DFT results

crystal; space group; functional; enthalpy of formation [eV atom⁻¹]
rhombohedral Ti9Ta11Ge8C16; R-3m, no. 166; r²SCAN; -0.7